First-principles data

DFT-r2SCAN gives Er2Si2O7 (erbium pyrosilicate) (space group C2/m, no. 12) a rms displacement along one axis at 298 K (Er) of 0.066 Å, a rms displacement along one axis at 298 K (Si) of 0.063 Å and a rms displacement along one axis at 298 K (O) of 0.088 Å.
r2SCAN+U predicts that CaFeP2O7 (space group P-1, no. 2) has a nearest neighbours (P–O) of 1.50 Å, a nearest neighbours (Fe–O) of 2.10 Å and a nearest neighbours (Ca–O) of 2.31 Å.
r2SCAN+rVV10 gives NpOCl4 (space group I4/m) (at 300 K) a lattice thermal conductivity within one 100 nm grain (a) of 0.55 W/(m K), a lattice thermal conductivity within one 100 nm grain (b) of 0.55 W/(m K) and a lattice thermal conductivity within one 100 nm grain (c) of 4.2 W/(m K).
DFT-r2SCAN gives the XPS O 1s signal of monoclinic yttrium oxytungstate (reference: IrO2, in space group 136) a binding energy from the valence band top of 527.75 eV, a binding energy shift of -2.25 eV, an initial state part of the shift of -3.70 eV and a screening part of the shift of 1.45 eV.